Computed values

According to HSE06, ordered Sc0.25Ga0.25Al0.5N (Pm, No. 6) (+1.5% biaxial strain parallel to (010)) has a calculated smallest direct gap of 4.500 eV. At the PBE level, cubic perovskite lead titanate (starting from the Pm-3m structure) shows a calculated smallest direct gap of 1.650 eV.